Calculated properties

Q: What does r²SCAN+rVV10 on rescaled r²SCAN geometries give for boron trapped by the cobalt vacancy in cobalt disilicide (space group Fm-3m) (B with 8 Si neighbors, incl. vacancy formation, μ_B from α-B, μ_Co from elemental Co) (remark: not checked against measurements)?
A: The E_sol (no ZPE) is 1.36 eV.

Q: What does rev-vdW-DF2 on r²SCAN+rVV10 geometries give for one Kr atom in a-Si:H (10% H, H12Si108 cell) (min.-energy site, 1 cell, d(center–nearest atom) = 2.57 Å in pristine glass, min. contact d(Kr···H) = 2.68 Å) (remark: not checked against measurements; a learned potential made the glass)?
A: The incorporation energy relative to the isolated gas species (negative if bound) is -0.25 eV.